First-principles data

Crystal & Symmetry & Case & Functional & Remark & Result \\
\hline
bare Cu(111) slab & - & C atom (bonded to 2 C, and to 3 Cu of the surface; one of 2 alike) of intact adsorbed 3-hexyne, surface coverage 0.67 nm⁻² & r2SCAN ΔSCF on r2SCAN+rVV10 geometries & its lab check passed, but had no case like this & C 1s core-level binding energy relative to EF (calibrated against one experimental peak) 283.64 eV \\
reaction Rh(acac)(CO)2(g) + 19/6 O3(g) → Rh(s) + 3 CO2(g) + 4 CO(g) + 7/2 H2O(g) & - & acac: acetylacetonate & rev-vdW-DF2 & this method missed its lab check, putting depositions too far uphill & reaction energy (electronic) -19.97 eV; thermodynamic driving force as ΔG of reaction at 200 °C, each gas at 1 bar -24.50 eV; thermodynamic driving force as ΔG of reaction at 300 °C, each gas at 1 bar -25.41 eV; thermodynamic driving force as ΔG of reaction at 400 °C, each gas at 1 bar -26.31 eV \\
Zr on B's site in free-standing monolayer h-BN & - & - & r2SCAN+rVV10 & depends on the cell's size; a lower bound, as the guest's own compounds aren't counted; not checked against measurements & neutral-state formation energy at B-rich chemical potentials, with hexagonal close-packed zirconium as the Zr source 4.08 eV; neutral-state formation energy at N-rich chemical potentials, with hexagonal close-packed zirconium as the Zr source 1.39 eV \\
gaseous GeH(CH3)3 & - & - & ωB97X-D3(BJ) & - & electric dipole moment 0.56 D \\
indium gallium oxide (amorphous, 2 In per 1 Ga) & - & Ga atom (bonded to 5 O; 3.27 Å from the defect) at interstitial H (charge +1; as a hydroxyl; nearest metals In at 2.6 Å, In at 2.8 Å, In at 2.8 Å, Ga at 3.3 Å and In at 3.6 Å) & DFT-r2SCAN & such values missed their lab check; a learned potential made the glass & ⁷¹Ga quadrupole coupling constant (C_Q) 21.3 MHz; quadrupolar asymmetry 0.26 \\
2H-molybdenum disulfide & P6₃/mmc, No. 194 & Se–O defect pair (SeS–OS), 2H polytype, at the measured lattice, charge 0, atom: Mo with 1 O at 2.06 Å, 4 S at 2.39 to 2.41 Å and 1 Se at 2.52 Å, 2.1 Å from the defect & PBEsol ΔSCF on r2SCAN geometries & such values missed their lab check, which had only other elements & Mo 3d core-level binding energy shift from the defect-free crystal 0.16 eV \\
V_S–H pair near the amorphous HfO₂/1L MoS₂ heterointerface & - & 1L-MoS₂ side of interface 1, defect-interface separation 1.5 Å & HISS & one site in one model; the passivant doesn't stay bonded at the defect; its depth differs with its charge; a broken-symmetry spin state; the same calculation in HSE06 missed its lab check & E(+1/0) − Ev, 1L-MoS₂ 1.03 eV \\
(101)-oriented alpha-cristobalite SiO₂ with 4.9 Q3 Si-OH surface sites per nm² & - & band of the umbrella of CH3 bonded to N (6 modes per cell) at the reacting site after the step O-SiMe3* + Sn(NMe2)4 → O-Sn(NMe2)3* + SiMe3(NMe2) (earlier: SiMe3(NMe2) binds at O-H and loses NMe2 as HNMe2), A_cell = 1.6 nm² & rev-vdW-DF2 & not checked against measurements; the product may have lower forms & per-cell infrared absorption intensity for light polarized normal to the surface 3.1 km/mol \\
product complex of the gas-phase abstraction Co(tmeda)Cl2 + NH2 → Co(CH3N(CH2)CH2CH2N(CH3)CH3)Cl2 + NH3 & - & triplet; tmeda: tetramethylethylenediamine & PW6B95-D3(BJ)//ωB97X-D3(BJ) & not checked against measurements; spin-contaminated & H(298 K) − ΣH(free reactants, 298 K) -139.1 kJ/mol \\
the reaction Mo(CH2CHCH2)Cp(CO)2* → Mo(CH2CCH2)Cp(CO)2* + H* on Mo(321) precovered with 10.8 H per nm² & - & 1.67 nm² cell & optB88-vdW//rev-vdW-DF2 & the same calculation in rev-vdW-DF2 missed its lab check on clean surfaces' barriers; an adsorbate's ring lies on the surface, and has nearly left its metal; the barrier may be too low, as DFT didn't follow the whole path; the top lies below the separated reactants or products & barrier height from the adsorbed reactant to the transition state -0.08 eV \\
amorphous Si3N4 with 4.3 F and 4.3 NH per nm² & - & surface N atom (bonded to H and Si, and to C of the adsorbate; 0.2 Å below the adsorbate-free surface's top heavy atom) beside reacted CO (inserted into a surface Si-N bond), coverage 0.86 per nm² & PBEsol ΔSCF on r2SCAN+rVV10 geometries & its lab check passed, but had no case like this; one small patch, and a learned potential made the glass; the surface is metastable, as it has a lower form; other products may be lower & BE(N 1s) relative to E_vac of the surface prior to adsorption (single-line experimental calibration) 403.99 eV; N 1s chemical shift referenced to the substrate's own N 1s line 1.05 eV \\
ZrSiO4 & I41/amd & Cd on Zr's site, in the growth that favours it most, with chemical potentials relative to the elements of -1.59 eV for Cd and -9.21 eV for Zr & r2SCAN with HSE06 band edges + a polaron self-interaction correction & not checked against measurements & ΔEf(q = -1) with the Fermi energy at the VBM 5.79 eV \\
Sb5 cluster adsorbed on clean MgO(100) & - & most favorable adsorption geometry found, cluster unreacted with the surface & r2SCAN+rVV10 & this method missed its lab check & energy gain per atom on clustering of isolated adatoms (positive if clustering is favorable) 1.62 eV; detachment energy of one atom to an isolated adatom 1.02 eV; binding energy per atom relative to free atoms (positive = bound) 2.30 eV; E_3 + E_2 − EN (adsorbed clusters, N the total number of atoms) 1.53 eV \\
gallium zinc oxide (amorphous, 2 Ga per 1 Zn) & - & Ga atom (with a share of the trapped electrons; neighbours O at 1.86, 1.87 and 2.05 Å; nearest metal Zn at 2.40 Å; 2.12 Å from the defect) at an O vacancy with one H 2.5 Å away (charge -1; as H on metal; the missing O was bonded to 2 Ga and 2 Zn; the metals nearest to the vacant site are Zn at 1.6 Å, Ga at 2.1 Å, Ga at 2.2 Å, Zn at 2.4 Å and Ga at 3.6 Å) & DFT-r2SCAN & a learned potential made the glass; metals trap two of the electrons & gain ΔNs in sphere-integrated s-state occupation, referenced to the same atom in the defect-free system 0.13 \\
Zn_4/m-HfO₂(-111) with 2.3 terminal OH/nm² and 2.3 bridging OH/nm² & - & most favorable adsorption geometry found, cluster unreacted with the surface & rev-vdW-DF2 & the same calculation in r2SCAN+rVV10 missed its lab check & energy gain per atom on clustering of isolated adatoms (positive if clustering is favorable) 0.07 eV; detachment energy of one atom to an isolated adatom 0.28 eV; E_form per atom (vs. bulk metal) 0.75 eV; binding energy per atom relative to free atoms (positive = bound) 0.36 eV; E_2 + E_2 − EN (adsorbed clusters, N the total number of atoms) 0.28 eV \\
silicon & - & C–In defect pair (Cᵢ–In_Si), spin-polarized, total moment 1 μB at charge state 0 and 0 μB at charge state -1 & DFT-r2SCAN & - & mass-weighted structural difference ΔQ = (Σ mi ΔR_i²)^½ between charge states 0 and -1 0.88 amu^½ Å; maximum ionic displacement between the 0 and -1 charge states 0.08 angstrom \\
nickel monoaluminide & Pm-3m, No. 221 & He interstitial defect (Heᵢ), helium pressure of 1 bar, provided no compound is formed & DFT-r2SCAN & not checked against measurements & log10 of the helium solubility (atoms per host atom) at 100 °C -73.7; log10 of the helium solubility (atoms per host atom) at 400 °C -43.2; log10 of the helium solubility (atoms per host atom) at 800 °C -29.1 \\
3C-SiC & F-43m & B on C's site next to a vacancy of C, 3C polytype, charge 0, spin 1/2, about Cs symmetry, nucleus: C with 4 Si at 1.86 to 1.90 Å, 4.83 Å from the atom with the most spin, mean of 2 alike & r2SCAN on HSE06 geometries & - & net unpaired spin inside the atomic Voronoi polyhedron 0.034 electrons \\
CH₂NH₂* → CHNH₂* + H* on η2-CuAl(001) (Al/Cu-terminated, axis convention b < c < a) & - & - & rev-vdW-DF2 & a much lower path may exist & r(C···H) of the scissile bond in the transition structure 1.95 angstrom; ν_imag of the transition state (magnitude, slab frozen) 394 1/cm; transition-state net Bader charge of the adsorbate -0.85 e; zero-point energy correction to the forward activation energy -0.19 eV \\
amorphous In-Ga-Zn-O (In:Ga:Zn = 2:1:3) & - & In atom (bonded to 6 O at 2.10 to 2.30 Å), pristine structure from quench run 6 & HSE06 on r2SCAN geometries & such values missed their lab check, which had only other elements; a learned potential made the glass & ¹¹⁵In C_Q -106 MHz \\
amorphous ZnSnO3 & - & reaction Sn-O + NH3 → Sn-NH2 + H-O of one molecule with one Sn-O bond, at one 2.04 Å bond picked as typical, with the attacked Sn bonded to 6 O, and the leaving O to 2 Sn and 1 Zn at angles of 127° and 128° to the bond, before the molecule comes & r2SCAN+rVV10 & a learned potential made the glass & Bader charge on Sn at the site of attack 2.52 e; QTAIM charge of the leaving O atom -1.26 e \\
germanium & - & Si–N defect pair (SiGe–NGe), at the experimental lattice constants, 0 charge state, spin-1/2, near-Cs symmetry & DFT-HSE06 & - & total spin population on the Ge atoms 0.90 electrons; total spin population on the N atoms 0.09 electrons; total spin population on the Si atoms 0.01 electrons \\
amorphous In-Ga oxide (In:Ga = 1:1) & - & Ga atom (bonded to 4 O; 3.65 Å from the defect) at two interstitial H from a split H2 (charge 0; as one H on metal and a hydroxyl; the metals nearest to either H are In at 1.8 Å, Ga at 2.3 Å, In at 2.7 Å, In at 2.7 Å and In at 2.8 Å) & DFT-r2SCAN & not checked against measurements; a learned potential made the glass; with the core hole its sign may differ & ΔEB(Ga 1s, initial state) with respect to the pristine-film Ga average 0.04 eV; Ga 1s binding energy shift in the initial-state approximation, relative to the same atom without the defect 0.05 eV \\
the reaction Cu(CH3N(CH2)CH2CH(CH3)O)* → Cu* + CH3N(CH2)CH2CH(CH3)O* on Al/Cu-terminated θ-CuAl2(101) & - & - & harmonic transition-state theory on r2SCAN+rVV10//rev-vdW-DF2 & the same calculation in rev-vdW-DF2 missed its lab check on barriers; the surface itself rearranges; an earlier saddle may be higher & log10 k_fwd (s⁻¹) at 200 °C 5.2; log10 k_fwd (s⁻¹) at 300 °C 6.5; log10 k_fwd (s⁻¹) at 400 °C 7.4; log10 of the reverse rate coefficient in s⁻¹ per surface site at 300 °C, for unit coverages of the reacting species 7.6 \\